Computed values

| crystal | case | theory | remark | initial-state O 1s binding energy relative to the average for oxygen in the defect-free film [eV] | initial-state O 1s core-level binding energy shift relative to the same atom in the defect-free structure [eV] |
|---|---|---|---|---|---|
| amorphous InGaZnO4 | O atom (bonded to 1 In, 2 Ga and 1 Zn; 2.88 Å from the defect) at an O vacancy holding one H (charge +1; as H on metal; the missing O was bonded to 1 In, 1 Ga and 1 Zn; nearest metals Zn at 2.0 Å, Ga at 2.0 Å, In at 2.5 Å, Ga at 2.7 Å and Ga at 3.1 Å) | r²SCAN | not checked against measurements; a learned potential made the glass; without the cell's charged background, about 0.2 eV higher per unit of positive charge; with the core hole its sign may differ | -0.02 | 0.05 |